Simulation summary

We ran r²SCAN on trigonal Zr<sub>2</sub>Rh<sub>3</sub>Cd (space group P-3m1) and found that its mean Bader charge (Zr) is 1.69 e, its mean Bader charge (Rh) is -1.15 e and its mean Bader charge (Cd) is 0.08 e.